formula & symmetry & case & theory & remark & result \\
\hline
(110) surface of molybdenum with a 2×1 superstructure of oxygen in threefold hollows at half-monolayer coverage & - & surface O atom (bonded to 3 Mo, and to Ru of the adsorbate; 0.1 Å above the adsorbate-free surface's top heavy atom) beside reacted tricarbonyl(1,3-cyclohexadiene)ruthenium (split into C8H8O2Ru (on Mo and O) and CO (on Mo)), at a coverage of 0.89/nm² & PBEsol ΔSCF on r²SCAN+rVV10 geometries & its lab check passed, but had no case like this; other products may be lower & core-level O 1s binding energy (from the Fermi level, calibrated to one measured line) 530.67 eV \\
electron-impact ion-pair formation from gas-phase In(OH)₃ yielding In(OH)₂⁺ and OH⁻ & - & - & r²SCAN-D4//ωB97X-D3(BJ) & not checked against measurements & thermochemical threshold energy at 0 K 9.51 eV \\
an intermediate of the gas-phase ligand exchange Al(CH3)3 + AlH3 → AlH(CH3)2 + AlH2(CH3) & - & singlet, with both the old and the new bonds & ωB97X-D3(BJ) & - & Al-C distance (bond that the reaction forms) 2.11 Å; Al-C Mayer bond order (bond that the reaction forms) 0.63 \\
polar o-Hf₀.₅Zr₀.₅O₂ with 3.12% of the cations replaced by Ca and 1.56% of the O sites left vacant as compensation & - & film orientation (001), biaxial strain +3%, one Zr₁₆Hf₁₅CaO₆₃ SQS, switching path: uniform, polar ↔ spacer layer swap & r²SCAN+rVV10 & - & volume per cation site (at the transition state) 35.26 Å³; calculated band gap (at the transition state) 3.95 eV \\
amorphous In-Ga-Zn oxide (In:Ga:Zn = 1:1:2) & - & H atom (of a hydroxyl; nearest O at 0.966 and 2.76 Å; its O has Ga at 1.89 Å (which has 4 O), Zn at 2.16 Å (3 O), In at 2.50 Å (6 O)) at interstitial H (charge -1; as a hydroxyl; nearest metals Ga at 2.5 Å, Zn at 2.8 Å, In at 2.9 Å, Ga at 3.0 Å and Zn at 3.3 Å) & HSE06 on r²SCAN geometries & such values missed their lab check, which had only other elements; a learned potential made the glass; metals trap two of the electrons, and in HSE06 such forms are almost never as stable as charge +1; includes a lasting rearrangement of the glass & quadrupole coupling C_Q of ²H 0.301 MHz; field-gradient asymmetry η 0.05 \\
the gas-phase dissociative electron attachment e⁻ + Hf(OEt) → Hf + OEt⁻ & - & - & PBE0-D3(BJ)//ωB97X-D3(BJ) & not checked against measurements; an atom's spin-orbit lowering may be too small & thermochemical threshold energy at 0 K 3.60 eV \\
oxidation by aqueous HO₂⁻ of the Ge–Ge bond in germanium modeled as a GeF₃–GeH₃ cluster & - & 3 extra explicit H2O, [etchant] = 1 M, multistep oxidation pathway & LC-ωPBE-D3(BJ)/SMD//B3LYP-D4 & this method missed its lab check; the vibrations don't confirm a saddle & Gibbs energy of the fifth transition state relative to the separated reactants (Ge-O forms and Ge-O breaks, 25 °C) 28.3 kJ/mol \\
nitrogen-doped 2H-WS₂ (P63/mmc) at a doping level of 5.7×10²⁰ atoms/cm³ (1.56% S-site substitution) & - & non-SOC calculation, bulk layered phase, ordered array of charge-neutral dopants, undoped lattice constants from r2SCAN+rVV10 & r²SCAN on r²SCAN+rVV10 geometries & not checked against measurements & shift of the valence band edge on doping (aligned at the host's cores) 0.137 eV; spectral weight kept by the valence band edge 86 %; share of the valence band edge on N 4.1 %; shift of the conduction band edge on doping (aligned at the host's cores) 0.049 eV; spectral weight kept by the conduction band edge 96 %; share of the conduction band edge on N 0.2 % \\
w-Zn₀.₆₇Mg₀.₃₃O with 4.17% Sc and 2.08% compensating vacancies on the cation sublattice & - & single-domain, fully relaxed Zn₂₉Mg₁₆Sc₂O₄₈ supercell, one special quasi-random structure & DFT-HSE06 & not checked against measurements & piezoelectric constant e31 -0.39 C/m²; piezoelectric constant e15 -0.37 C/m²; piezoelectric constant e31,f of a clamped film -2.19 C/m² \\
isolated H atom on suspended pristine monolayer h-BN & - & at its landing spot on the sheet & HSE06-D3(BJ) on r²SCAN+rVV10 geometries & - & net spin moment 1 μB; calculated gap between the filled and empty levels at Γ (in a periodic sheet of 72 atoms) 5.08 eV \\
dissociation of adsorbed Al(CH₃CH(CH₂)CH₃)Cl₂ into adsorbed AlCl₂ and adsorbed CH₃CH(CH₂)CH₃ on Al/Ir-terminated IrAl(110) & - & - & RPBE//rev-vdW-DF2 & an earlier saddle may be higher & activation barrier from the adsorbed reactant 0.18 eV; energy of the transition state relative to the gas-phase reactant -0.59 eV \\
4H-SiC & P63mc & Al on Si's site next to interstitial O, 4H polytype, charge 0, spin 1/2, on the quasi-cubic site of Si, about Cs symmetry, nucleus: Si with 4 C at 1.87 to 1.89 Å, 4.48 Å from the atom with the most spin, mean of 2 alike & DFT-HSE06 & - & net spin on the atom (in its Voronoi cell) 0.007 electrons; net s spin on the atom (in its PAW sphere) 0.001 electrons; net p spin on the atom (in its PAW sphere) 0.004 electrons; net d spin on the atom (in its PAW sphere) 0.001 electrons \\